Simulation summary

Within optB88-vdW, Zn3Pb3S2Se4 (P3m1) is found to have an average volume per atom of 30 A^3/atom.